## germanium vacancy close to the interface between SiO₂ and Si₀.₅Ge₀.₅(001) strained to the Si lattice constant, 3.3 angstroms inside the Si₀.₅Ge₀.₅ from interface 2, at a site with 2 Ge and 2 Si bonds
HSE results
remark: one site in one model; its rebonding leaves an atom further out short of a bond
spin-only total magnetic moment of the supercell, charge state -2: 0.00 Bohr magnetons
smallest Ge-Ge interatomic distance across the vacant site (charge state -2): 2.52 Å

## oxygen vacancy near the a-ZrO₂/a-Al₂O₃ interface, 5.2 Å from interface 1 in a-Al₂O₃, coordinated by 3 Al
HSE results
remark: one site in one model
spin-only total magnetic moment of the supercell, charge state +1: 1 Bohr magnetons
smallest Al-Al interatomic distance across the vacant site (charge state +1): 3.12 Å
largest local magnetic moment by Hirshfeld analysis, on Al, charge state +1: 0.32 Bohr magnetons

## dangling bond on a Ga atom back-bonded to two Sb and one O, near the interface between Al₂O₃ and GaSb(001) terminated by Ga, 0.0 Å into the GaSb from interface 1, its upper cation-terminated (001) face against Al₂O₃
HSE results
remark: one site in one model
spin-only total magnetic moment of the supercell, charge state +1: 0.00 Bohr magnetons
minimum bond length at the Ga atom (Ga–O bond), charge state +1: 1.783 Å
q_IAO(Ga), charge state +1: 0.49 e

## interstitial-type Si defect near the boundary of a SiO₂ layer on Si₃N₄, 1.8 Å into the amorphous SiO2 from interface 1, bonded to 1 N + 2 O + 1 Si at charge +2, bonded to 2 O + 2 Si at charge 0
HSE results
remark: one site in one model
spin-only total magnetic moment of the supercell, charge state +1: 1 Bohr magnetons
minimum bond length at the Si atom (Si–O bond), charge state +1: 1.606 Å
q_IAO(Si), charge state +1: 0.80 e
largest local magnetic moment by Hirshfeld analysis, on Si, charge state +1: 0.55 Bohr magnetons